Task: estimate the r2SCAN result for the (21-30) surface of Pd9P [P-62m].
Answer: surface energy 1.54 J/m²

Task: estimate the r2SCAN+rVV10 result for the (10-10) surface of Mg2I3 [P-31m].
Answer: surface energy 0.08 J/m²